| formula | system | method | remark | built-in voltage (top electron barrier minus bottom, at zero displacement field) [V] |
|---|---|---|---|---|
| shorted FeCAP made of (001)-oriented Pca21 Hf0.5Zr0.5O2 and Mo(110) electrodes | thickness 8 cation planes, ordered alloy, bcc Mo electrodes strained onto the film, abrupt single-domain, P with respect to cubic fluorite, top interface with its first electrode layer replaced by Al | RPBE on r2SCAN+rVV10 geometries | not checked against measurements; an electrode reconstructed; such voltages were far off in lab checks, mostly with the wrong sign | -0.54 |